First-principles data

When a neutral Ni-site vacancy (VNi) in CaF2-type NiSi2 (supercell of 24 atoms, under silicon-rich conditions) is calculated with SCAN (remark: doubtful: it includes the strain energy of another functional's geometry), the defect formation energy is 1.42 eV. We ran WC on Ga2BAl3As6 [P31m] and found that its hole mass (harmonic mean over directions) is 0.181 m_e.